First-principles data

BLYP run on rhombohedral Co3Ge2S2 (R-3m, No. 166) finished: total magnetic moment per atom = 0.13 Bohr magnetons per atom
LDA run on hexagonal Ni5Mn (P-62m, No. 189), (0001) plane strained biaxially by -2.25% finished: total magnetic moment per atom = 0.83 Bohr magnetons per atom
r²SCAN run on rhombohedral BiAm (R-3m, No. 166) finished: total magnetic moment per atom = 0.00 Bohr magnetons per atom
HSE run on Mn2IrRh2PtAl2 (P-4m2), P-4m2 order with 67% unlike pairs finished: total magnetic moment per atom = 1.18 Bohr magnetons per atom
GGA-PBEsol run on trigonal Cu5Ag4Co (P3m1, No. 156) finished: total magnetic moment per atom = 0.17 Bohr magnetons per atom
LDA run on trigonal V5Ta4 (P-3m1, No. 164), using the Ta4Nb5 cell parameters finished: total magnetic moment per atom = 0.00 Bohr magnetons per atom
vdW-DF-C09 run on Ti2Ir2Co2ZnGa (P-4m2) finished: total magnetic moment per atom = 0.12 Bohr magnetons per atom
r²SCAN run on rhombohedral VMgBr6 (R-3, No. 148) finished: total magnetic moment per atom = 0.12 Bohr magnetons per atom
LDA run on orthorhombic Sn2Mn3 (Pnma, No. 62), +5.4% shear deformation between [100] and [010] finished: total magnetic moment per atom = 1.20 Bohr magnetons per atom
HSE run on rhombohedral MnCr3Se8 (R-3m, No. 166) finished: total magnetic moment per atom = 0.85 Bohr magnetons per atom
r²SCAN run on Ni7Sn (P-6m2) finished: total magnetic moment per atom = 0.47 Bohr magnetons per atom
GGA-PBEsol run on orthorhombic Sn2Cu3Co3 (Pmmm, No. 47), ε_[010] = +1%, uniaxial finished: total magnetic moment per atom = 0.17 Bohr magnetons per atom